DFT results

Compound; Symmetry; System; Functional; Remark; Result; experimental value
hexagonal CoNi₂InSb; #187; +1.5% uniaxial strain parallel to [11̄00]; GGA-PBEsol; -; average volume per atom 15.1 Å³ per atom; -
Cs2CrBr6; Fm-3m; +3% uniaxial strain along [110]; WC; -; "density of electronic states g(E) within roughly 0.2 eV on either side of the Fermi level 1.304 states/eV per atom; near-E_F spin polarization 62.34 %; highest spin moment of any atom 2.327 Bohr magnetons"; -
monoclinic HBr₃; #11; -; rev-vdW-DF2; -; "onset energy of strong light absorption (abs. coeff. 10/μm) 2.056 eV; R at 589 nm 24.00 %; optical constant n at 589 nm 2.780; extinction coefficient k at 589 nm 0.586; optical constant n at 193 nm 1.879; extinction coefficient k at 193 nm 0.486"; -
tetragonal CO₂; #136; -; HSE06+D3; -; "lattice parameter c 4.817 angstrom; density 1.607 g/cm³; mean nearest-neighbor separation 1.162 angstrom; shortest C–X distance (X in the first shell) 1.162 angstrom; distance from C to its farthest first-shell neighbor 1.162 angstrom"; CO2 (cubic, Pa-3): density 1.56 g/cm³ (194 K)
monoclinic YWN₃; #15; -; DD-r2SCANH; -; computed E_g 3.58 eV; -
tetragonal NbRh₂Fe; #123; -; SevenNet-0 (machine-learned potential); doubtful: the cell is unstable against strain in DFT; "elastic tensor component C11 185.1 GPa; elastic tensor component C12 203.6 GPa; elastic tensor component C13 159.8 GPa; elastic tensor component C33 329.7 GPa; elastic tensor component C44 56.71 GPa"; -
tetragonal CsAgC₂; #131; -; GGA-PBEsol; -; computed lowest direct bandgap 2.290 eV; -
trigonal ordered Cd₀.₅Zn₀.₅Se; #156; -3.6% (0001) biaxial strain, out-of-plane dimension fixed; PET-OMat-S+D3(BJ) (machine-learned potential); -; "E(ε) − E(0) 27.17 meV per atom; mean in-plane stress (negative in compression) -5.100 GPa"; -